ZrO2(-111) (monoclinic), hydroxylated, 4.5 bridging OH·nm⁻², ordered monolayer of the silanetriol C12H28O3Si (O-H* + R-Si(OH)3 → O-Si(OH)2R* + H2O, R = dodecyl), 2-molecule cell, 4.51 molecules/nm²
functional: rev-vdW-DF2
remark: the silanes aren't cross-linked; includes a rearrangement of the surface
number of gauche defects in the tails: 0 per cell
avg. no. of bonds to substrate: 2.5 per molecule
mean molecule–substrate silicon–oxygen bond distance: 1.76 Å
mean molecule–substrate oxygen–zirconium bond distance: 2.27 Å

pristine (111) facet of Ir, ordered monolayer of the alcohol C10H5F17O (R-OH → RO* + ½ H2, R = 1H,1H,2H,2H-perfluorodecyl), 2-molecule cell, 3.14 molecules/nm²
functional: rev-vdW-DF2
number of gauche defects in the tails: 0 per cell
avg. no. of bonds to substrate: 1.5 per molecule
mean molecule–substrate oxygen–iridium bond distance: 2.11 Å

bare CoSi2(111), ending in a Si-Co-Si trilayer, ordered monolayer of the phosphonic acid C18H39O3P (R-PO(OH)2 → RPO3H* + ½ H2, R = octadecyl), 2-molecule cell, 3.28 molecules/nm²
functional: rev-vdW-DF2
number of gauche defects in the tails: 0 per cell
avg. no. of bonds to substrate: 1.5 per molecule
mean molecule–substrate oxygen–silicon bond distance: 1.75 Å

bare RuAl(110), ordered monolayer of the carboxylic acid C5H10O2 (R-COOH → RCOO* + ½ H2, R = butyl), 3.99 molecules per nm², 1 per cell
functional: rev-vdW-DF2
remark: r2SCAN+rVV10's magnetism here may be an artefact
number of gauche defects in the tails: 0 per cell
avg. no. of bonds to substrate: 2 per molecule
mean molecule–substrate oxygen–ruthenium bond distance: 2.12 Å